Computed values

Crystal & Functional & Remark & Activation barrier from the adsorbed reactant [eV] \\
\hline
dissociation step *CH$_{3}$C(C)OH → *CH$_{3}$CC + *OH on the (0001) facet of Ru & rev-vdW-DF2 & this method missed its lab check & 0.60 \\